Calculated properties

Calculations on MgSrSb2 [Pnma] with r²SCAN+rVV10 yield a R at λ = 450 nm of 35 %, a R at λ = 550 nm of 33 %, a R at λ = 633 nm of 38 % and a R at λ = 650 nm of 40 %.

With r²SCAN, we obtain for In4Ag3Sr [P4/mmm] an abs(C_Q) for In of 57.2 MHz and a frequency of the uppermost In NQR line of 8.89 MHz.